According to r2SCAN+rVV10, AsBr₆CsSr [P312, no. 149] has a ΔE_f of -1.4 eV/atom.

According to r2SCAN meta-GGA, Mg2Pt3Si5 [Cmc21] has a ΔE_f of -0.5 eV/atom.

According to r2SCAN+rVV10, C₂₄H₁₈Cl₂N₄O₂ [P1̄, no. 2] has a ΔE_f of -0.2 eV/atom.

According to r2SCAN meta-GGA, Pt₆Rh₂W [P4₂/mnm, no. 136] has a ΔE_f of -0.2 eV/atom.

According to r2SCAN+U, KVCl2F [P4/mmm] has a ΔE_f of -2.2 eV/atom.

According to r2SCAN+U, BaInCr2O8 [P-3] has a ΔE_f of -2.1 eV/atom.

At the r2SCAN meta-GGA level, Ta2VB2 [P4/mbm] shows a ΔE_f of -0.8 eV/atom.

At the r2SCAN+rVV10 level, C₇H₄AsF₇N₄S₃ [P1̄, no. 2] shows a ΔE_f of -0.6 eV/atom.

According to r2SCAN meta-GGA, AgSiY₂ [Amm2, no. 38] has a ΔE_f of -0.6 eV/atom.

At the r2SCAN meta-GGA level, Al₂In₃Sr₃ [Cmcm, no. 63] shows a ΔE_f of -0.5 eV/atom.

According to r2SCAN meta-GGA, Rb2PbCdF6 [Fm-3m] has a ΔE_f of -2.7 eV/atom.

At the r2SCAN meta-GGA level, Ge₂Ir₂Y [P4/nmm, no. 129] shows a ΔE_f of -0.8 eV/atom.